compound	symmetry	case	functional	remark	result	observed
AlBN2	P3m1	(11-20) surface, 8.6 Å film	r2SCAN	doubtful: it includes the strain energy of another functional's geometry	surface energy γ 1.10 J m⁻²	-
Ta<sub>3</sub>AlC<sub>2</sub> MAX phase	-	-	PBE	-	density of states within about 0.4 eV of the Fermi energy 0.196 states/eV per atom	-
beta-NaFeO2-type MgSiN<sub>2</sub>	-	neutral v<sub>Si</sub> center, relative to the pure elements, supercell of 32 atoms	SevenNet-0 (machine-learned potential)	-	defect formation energy 10.72 eV	-
cuprite Cu<sub>2</sub>O	-	F<sub>O</sub> center, substituted fraction x = 1/8	PBE+D4	-	substitution energy E<sub>sub</sub> 1.41 eV	-
In<sub>5</sub>GaTe<sub>3</sub>Se<sub>3</sub>	Cm	-	PBE+D3(BJ)	-	calculated bandgap energy 0.23 eV	-
Cd5S2SeTe2	Cm	Br substituting for Te (site 2 of 2), 1 in 6	LDA	doubtful: it includes the strain energy of another functional's geometry	substitution energy E<sub>sub</sub> -0.25 eV	-
Sn2S3Se	C2/m	sheet, 1 layer	PBE+D3(BJ)	-	cleavage energy 0.32 J m⁻²	-
TaNbGa<sub>6</sub>	C2/m	-	PET-MAD-S 1.6 (machine-learned potential)	-	mean atomic volume 15.6 Å³/atom	-
BN	P-6m2	nanosheet, 5-layer	r2SCAN	-	electron affinity χ 1.04 eV	BN (cubic, F-43m): electron affinity = -0.3 eV
CoFe	P-6m2	(11-20) slab, 3.6-Å-thick slab	PBE	-	density of states within about 0.2 eV of the Fermi energy 0.994 states/eV per atom; spin polarization P close to the Fermi level -50.79 %	-
TiCrSb<sub>2</sub>	P-3m1	(10-10) slab, 14.0-Å-thick slab	PBEsol	-	surface energy γ 1.26 J m⁻²	-
Rb<sub>2</sub>S	-	(111)-cut slab, ~9 Å thick, outermost Rb replaced by K	PBE	-	mean nearest-neighbour distance 3.354 angstrom; distance between the outermost atomic planes 6.431 angstrom; distance from a substituted site to the nearest host atom in the film 3.335 angstrom	-
TiWSi<sub>4</sub>	F222	(1 1 0) slab, 8.0-Å-thick slab	MACE-MPA-0 (machine-learned potential)	-	surface energy γ 2.39 J m⁻²	-
rock-salt LuBi	Fm-3m	(001) surface, 9.2 Å film	r2SCAN	doubtful: it includes the strain energy of another functional's geometry	surface energy γ 0.53 J m⁻²	-
alpha-NiS	P63/mmc	(11-20) surface, 3.4 Å film	PBE	-	density of states within about 0.4 eV of the Fermi energy 1.045 states/eV per atom	-
Zr2Sn2S5Se3	Pm	sheet, 1 layer	PBE+D3(BJ)	doubtful	work function φ 6.01 eV	-
TiTaC<sub>2</sub>	Pmm2	neutral v<sub>Ta</sub> center, relative to the pure elements, supercell of 32 atoms	PBE	-	defect formation energy 3.76 eV	-
Ga2PN	P-4m2	-	PET-OMAD-S (machine-learned potential)	-	energy of mixing ΔE<sub>mix</sub> (reference states: GaP and GaN, both in space group F-43m) 212.6 meV per atom	-
TaNbP<sub>2</sub>	Imm2	S<sub>P</sub> center (next to 4 Nb and 2 Ta), +0.5% biaxial strain in the (010) plane ({100} in the parent tetragonal cell), 1/18 doping	LDA	-	lattice constant a 3.275 angstrom; unit-cell edge length b 3.311 angstrom; c 11.30 angstrom; ⟨d⟩ from the doped site to its 6 NNs 2.503 angstrom; relative change in volume per atom -0.228 %	-
RuPt	P-6m2	(11-20) surface, 9.6 Å film	r2SCAN	-	density of states within about 0.2 eV of the Fermi energy 1.386 states/eV per atom	-
HfSnSe3Te	P3m1	Cl substituting for Se (site 1 of 3), 16.7% Cl	PBE+D3(BJ)	-	lattice constant a 3.832 angstrom; c 12.50 angstrom; ⟨d⟩ from the doped site to its 3 NNs 2.875 angstrom; relative change in volume per atom 1.449 %	-
HfPt2SSe5	Cm	sheet, 1 layer	vdW-DF-C09	doubtful: it includes the strain energy of another functional's geometry	E<sub>form</sub> -0.59 eV atom⁻¹	-
CsRbS3	Cmc21	-	PBEsol+D3	-	E<sub>form</sub> -1.21 eV atom⁻¹	-
NiCuAl	Imm2	-	PBEsol	-	density of states within about 0.2 eV of the Fermi energy 0.486 states/eV per atom; Fermi-surface average of v<sub>F</sub> 6.077 10⁵ m/s	-